Calculated properties

crystal  space group  system  functional  strain normal to the (001) plane [%]
tetragonal CuAuCa4  I422  -1% (001) biaxial strain  r2SCAN meta-GGA  0.628